Calculated properties

| formula | symmetry | system | theory | remark | ⁹¹Zr nuclear quadrupole coupling constant (NQCC) [MHz] | net unpaired spin inside the atomic Voronoi polyhedron [electrons] |
|---|---|---|---|---|---|---|
| monoclinic zirconium dioxide | - | La-Nb pair (La_Zr–Nb_Zr), charge +1, spin 1/2, about C1 symmetry, nucleus: Zr with 7 O at 2.03 to 2.51 Å, 2.51 Å from the atom with the most spin | PBEsol on HSE06 geometries | a lower, rearranged state exists | 27.5 | -0.010 |
| HfZrO4 | Pc | C on O's site next to Sr on Hf's site, polar orthorhombic phase, Hf and Zr in alternate (001) planes, charge +1, spin 1/2, on the O site with 2 Hf and 2 Zr at a mean 2.19 Å, about C1 symmetry, nucleus: Zr with 6 O at 2.03 to 2.31 Å and 1 C at 2.28 Å, 2.28 Å from the atom with the most spin | DD-PBE0 on HSE06 geometries | this charge is never the stable one | 63.9 | 0.094 |